Calculated properties

DFT-PBEsol predicts that Zr2Rh12AlGa (space group I4/mmm, #139) has a volume per atom of 14.3 A^3/atom.
vdW-DF3-opt1 predicts that TaWAl6 (space group Cmmm, #65) (remark: doubtful: it includes the strain energy of another functional's geometry) has a mixing enthalpy with respect to I4/mmm TaAl3 and I4/mmm WAl3 of -2.560 meV/atom.
PET-MAD-S 1.6 (machine-learned potential) predicts that Vac_{Cu} (q = 0) (site 2 of 3) in AgCu2 (space group C2/m, #12) (in the silver-rich limit, using a cell of 36 atoms) has an E_f of 0.94 eV.
PET-OMat-S (machine-learned potential) predicts that TiTaNb2C3 (space group R3m, #160) has a bulk elastic modulus of 233 GPa.
DFT-HSE06 gives Sc4Sb2AsTe (space group P2/m) an average DOS within approximately ±0.4 eV of the Fermi level of 0.267 states/eV per atom.
DFT-HSE06 predicts that In_{Si} (q = 0) in Cu2In2SiS6 (space group Cc, #9) (relative to the pure elements, supercell of 44 atoms) (remark: doubtful: it includes the strain energy of another functional's geometry) has an E_f of 2.88 eV.
SG4 predicts that Cs2BeO2 (010) (space group C2/m, #12) (slab thickness = 11.7 Å) has a computed E_g (direct) of 1.921 eV.
r²SCAN+D3(BJ)-ATM predicts that Va_{O} (q = 0) (next to 1 V) in Sr4MoVO8 (space group Cmmm, #65) (28-atom supercell) has an average DOS within approximately ±0.4 eV of the Fermi level of 0.235 states/eV per atom, a spin polarization near the Fermi level of 76.01 %, a total spin magnetic moment of the cell of 5.677 μ_B and a maximum atom-resolved spin moment of 1.323 μ_B.
DFT-HSE06 gives P_{S} in Cd2OS (space group I-42d, #122) (12.5% P substitution) a computed largest energy gap near the Fermi level of 0.723 eV, a computed HOMO-LUMO energy gap ΔE_HL of 0.723 eV, a total spin magnetic moment of the cell of 1 μ_B and a maximum atom-resolved spin moment of 0.293 μ_B.
DFT (LDA) predicts that Cd5S2Te3 (100) (space group Imm2, #44) (slab thickness = 4.4 Å) (remark: doubtful: it includes the strain energy of another functional's geometry) has a surface energy of 0.32 J/m^2.
DFT-HSE06 gives Sb_{Sn} (4-fold site) in SrPdAuSn2 (space group Cmme, #67) (substituted fraction x = 1/12) an average DOS within approximately ±0.4 eV of the Fermi level of 0.355 states/eV per atom.
DFT-r2SCAN gives a neutral In vacancy (site 1 of 2) in YScIn2N4 (space group P2/m) (32-atom cell) a mean outward displacement of first-shell atoms from the defect site of 0.125 angstrom and a largest displacement of a host atom of 0.169 angstrom.